crystal	symmetry	method	remark	result
Mg3Ga2O6	R3m, rhombohedral	r2SCAN+D3(BJ)-ATM	-	hole eff. mass (directional harmonic avg.) 2.618 mₑ
ordered AlSeCl0.5Br0.5	Cm, monoclinic	TASK	doubtful	hole eff. mass (directional harmonic avg.) 1.255 mₑ
Bi4As2Se3	P-3m1, trigonal	r²SCAN	-	hole eff. mass (directional harmonic avg.) 0.629 mₑ
LaHSe2	P21/m	GGA-PBEsol	doubtful	hole eff. mass (directional harmonic avg.) 0.543 mₑ
PbTiF6	Fm-3m, cubic	r²SCAN	-	hole eff. mass (directional harmonic avg.) 0.688 mₑ
CdMg2S2O	Cm	HSE	-	hole eff. mass (directional harmonic avg.) 0.565 mₑ
Rb3KNa4S4	I4mm	r²SCAN	-	hole eff. mass (directional harmonic avg.) 1.470 mₑ; maximum phonon frequency at Γ (simulation cell) 236.7 cm-1; mixing energy relative to KNaS and RbNaS in the P4/nmm structure 2.482 meV per atom
ordered AlTe0.5Se0.5	P-6m2, hexagonal	r2SCAN+D3(BJ)	-	hole eff. mass (directional harmonic avg.) 0.433 mₑ
MgGeTe2	R-3m, rhombohedral	r²SCAN	-	hole eff. mass (directional harmonic avg.) 0.874 mₑ
Hf2N2Se	Immm, orthorhombic	r2SCAN+D3(BJ)	-	hole eff. mass (directional harmonic avg.) 0.389 mₑ; energy relative to the P63/mmc phase 58.74 meV per atom
CuHg2GaTe3S	Cm, monoclinic	HSEsol	-	hole eff. mass (directional harmonic avg.) 0.141 mₑ; mixing energy relative to CuHg2GaTe4 and CuHg2GaS4 in the I-42m structure 20.86 meV per atom
Ba2YO3F	P4/nmm, tetragonal	r2SCAN+D3(BJ)-ATM	-	hole eff. mass (directional harmonic avg.) 1.206 mₑ
ordered CaSi0.5Ge0.5O3	Fm-3m, cubic	TM	doubtful	hole eff. mass (directional harmonic avg.) 0.908 mₑ
NaYIn2Br6	R3, rhombohedral	GGA-PBEsol	doubtful	hole eff. mass (directional harmonic avg.) 5.391 mₑ
P2SSe2	R-3m	r2SCAN+D3(BJ)	-	hole eff. mass (directional harmonic avg.) 0.269 mₑ
TlCdFCl2	P2_1/m, monoclinic	rVV10	doubtful	hole eff. mass (directional harmonic avg.) 1.879 mₑ